Computed values

| compound | space group | method | result |
|---|---|---|---|
| KLi₄Sb₄ | Immm | r²SCAN+rVV10 | degree of current spin polarization (negative when minority-spin dominated) 0.0 % |
| TlTe | I4/mcm | r²SCAN+rVV10 | degree of current spin polarization (negative when minority-spin dominated) 0.0 %; rms electron velocity at the Fermi level 4.76 10⁵ m/s; smallest principal plasma frequency 1.23 eV; bulk resistivity times mean free path, ρ0λ 54.2 10⁻¹⁶ Ω m²; resistivity–mean free path product along the most favorable axis 26.2 10⁻¹⁶ Ω m²; resistivity scaling figure of merit ρ0 × λ (worst axis) 116.2 10⁻¹⁶ Ω m² |
| ordered Sr₀.₅Ca₀.₅CuO₂ | Amm2 | DFT (r2SCAN) | degree of current spin polarization (negative when minority-spin dominated) 0.0 %; smallest principal plasma frequency 0.19 eV; free-carrier plasma frequency along the direction where it is highest 5.54 eV; bulk resistivity times mean free path, ρ0λ 26.6 10⁻¹⁶ Ω m²; resistivity–mean free path product along the most favorable axis 8.9 10⁻¹⁶ Ω m²; rms electron velocity at the Fermi level 5.55 10⁵ m/s |
| TiTaB4 | P6/mmm | DFT (r2SCAN) | degree of current spin polarization (negative when minority-spin dominated) 0.0 %; smallest principal plasma frequency 7.10 eV; free-carrier plasma frequency along the direction where it is highest 7.16 eV; bulk resistivity times mean free path, ρ0λ 8.6 10⁻¹⁶ Ω m²; resistivity–mean free path product along the most favorable axis 8.5 10⁻¹⁶ Ω m²; resistivity scaling figure of merit ρ0 × λ (worst axis) 8.6 10⁻¹⁶ Ω m² |
| LiPdAl₂ | Fm3̄m | DFT (r2SCAN) | degree of current spin polarization (negative when minority-spin dominated) 0.0 %; smallest principal plasma frequency 7.30 eV; free-carrier plasma frequency along the direction where it is highest 7.30 eV; bulk resistivity times mean free path, ρ0λ 10.8 10⁻¹⁶ Ω m²; resistivity–mean free path product along the most favorable axis 10.8 10⁻¹⁶ Ω m²; resistivity scaling figure of merit ρ0 × λ (worst axis) 10.8 10⁻¹⁶ Ω m² |
| Ti₇C₄O₄ | P3̄m1 | r²SCAN+rVV10 | degree of current spin polarization (negative when minority-spin dominated) 0.0 %; rms electron velocity at the Fermi level 3.32 10⁵ m/s; smallest principal plasma frequency 0.42 eV; bulk resistivity times mean free path, ρ0λ 15.4 10⁻¹⁶ Ω m²; resistivity–mean free path product along the most favorable axis 10.4 10⁻¹⁶ Ω m²; resistivity scaling figure of merit ρ0 × λ (worst axis) 799.6 10⁻¹⁶ Ω m² |
| NaMoO₃ | Pm3̄m | DFT (r2SCAN) | degree of current spin polarization (negative when minority-spin dominated) 5 %; smallest principal plasma frequency 5.21 eV; free-carrier plasma frequency along the direction where it is highest 5.21 eV; bulk resistivity times mean free path, ρ0λ 13.7 10⁻¹⁶ Ω m²; resistivity–mean free path product along the most favorable axis 13.7 10⁻¹⁶ Ω m²; resistivity scaling figure of merit ρ0 × λ (worst axis) 13.7 10⁻¹⁶ Ω m² |
| Ti₂Au₂Cd₅ | I4/mmm | r²SCAN+rVV10 | degree of current spin polarization (negative when minority-spin dominated) 0.0 %; rms electron velocity at the Fermi level 7.71 10⁵ m/s; smallest principal plasma frequency 3.05 eV; bulk resistivity times mean free path, ρ0λ 17.5 10⁻¹⁶ Ω m²; resistivity–mean free path product along the most favorable axis 14.3 10⁻¹⁶ Ω m²; resistivity scaling figure of merit ρ0 × λ (worst axis) 31.4 10⁻¹⁶ Ω m² |
| Y₄Pt₃Si | Pmc2₁ | DFT (r2SCAN) | degree of current spin polarization (negative when minority-spin dominated) 0.0 %; smallest principal plasma frequency 1.66 eV; free-carrier plasma frequency along the direction where it is highest 2.83 eV; bulk resistivity times mean free path, ρ0λ 27.3 10⁻¹⁶ Ω m²; resistivity–mean free path product along the most favorable axis 16.2 10⁻¹⁶ Ω m²; resistivity scaling figure of merit ρ0 × λ (worst axis) 42.7 10⁻¹⁶ Ω m² |
| Lu3Y2Ge3 | Cmcm | DFT (r2SCAN) | degree of current spin polarization (negative when minority-spin dominated) 0.0 %; smallest principal plasma frequency 1.70 eV; free-carrier plasma frequency along the direction where it is highest 2.09 eV; bulk resistivity times mean free path, ρ0λ 39.7 10⁻¹⁶ Ω m²; resistivity–mean free path product along the most favorable axis 30.5 10⁻¹⁶ Ω m²; resistivity scaling figure of merit ρ0 × λ (worst axis) 51.6 10⁻¹⁶ Ω m² |
| L12 Pd₃Pb | - | DFT (r2SCAN) | degree of current spin polarization (negative when minority-spin dominated) 0.0 %; smallest principal plasma frequency 1.79 eV; free-carrier plasma frequency along the direction where it is highest 1.79 eV; bulk resistivity times mean free path, ρ0λ 62.0 10⁻¹⁶ Ω m²; resistivity–mean free path product along the most favorable axis 62.0 10⁻¹⁶ Ω m²; resistivity scaling figure of merit ρ0 × λ (worst axis) 62.0 10⁻¹⁶ Ω m² |
| TiTaSe₄ | P2/m | r²SCAN+D4 | degree of current spin polarization (negative when minority-spin dominated) 0.0 %; rms electron velocity at the Fermi level 5.15 10⁵ m/s; smallest principal plasma frequency 1.09 eV; free-carrier plasma frequency along the direction where it is highest 4.33 eV; bulk resistivity times mean free path, ρ0λ 22.2 10⁻¹⁶ Ω m²; resistivity–mean free path product along the most favorable axis 14.1 10⁻¹⁶ Ω m² |